Within vdW-DF2, BiCa₄Te₂I (I4/mmm) (remark: doubtful: it includes the strain energy of another functional's geometry) is found to have an enthalpy of formation of -1.53 eV/atom.
Within hybrid DFT (HSE06), PtIrYSi₂ (P4/nmm) (remark: doubtful: it includes the strain energy of another functional's geometry) is found to have an enthalpy of formation of -1.28 eV/atom.